DFT results

According to ωB97M-V//r2SCAN+rVV10, the reaction O-H* + HfCl4 → O-HfCl3* + HCl at a full inhibitor layer of acetic acid (bound by AcOH + OH* → C2H3O2* + H2O; 0.7 per nm²) on amorphous SiO2 with a methylated surface, used as a model of SiOCH, having 2.8 Si-CH3 and 1.4 OH per square nanometer (1.45 nm² of surface per supercell) (remark: not checked against measurements; one patch of a glass that a learned potential made; the slab may have a lower form) has a ΔE‡ relative to the separated reactants of 0.27 eV, an Ea from the adsorbed state of 1.33 eV, an inhibitor-induced shift in transition-state energy (inhibited minus uninhibited surface, each at its best site) of 0.50 eV, a reaction energy from the separated reactants to the adsorbed products of -0.01 eV and a reaction energy from the separated reactants to the separated products of 0.23 eV.